Formula, Symmetry, Case, Method, Remark, Result
Sr₄PBiO, "I4mm, #107", -, optPBE-vdW, doubtful, directionally averaged hole effective mass (harmonic mean) 0.309 m_e
Al₃GaS₄Se₂, "Cm, #8", -, LAK, -, CBM effective mass 0.48 m_e
InAl₂B₂As₅, "R3m, #160", "+3.38% shear, axes [112̄0] and [0001]", HSE06, -, calculated Eg 0.2 eV
Hg₂Zn₂S₃Se, "R3m, #160", -, Stillinger-Weber (force field), -, cell volume per atom 23 Å^3/atom
HfZrTiTeSe₅, "P1, #1", lattice parameters set to HfZrTiTeS₅ values, r2SCAN+D3(BJ), -, nearest-neighbor distance averaged over all atoms 2.594 Å; mean Se-site bond distance (CN = 3) 2.612 Å
ZnAgAl2, P4/mmm, -, PBEsol, -, lowest ω_opt(Γ) (< 0 if imaginary) 47.08 cm^-1
V₈NiPd, "Cmmm, #65", -, r2SCAN, -, cell volume per atom 13 Å^3/atom
Mg₄Co, "I4/m, #87", -, EAM (force field), -, K0 49 GPa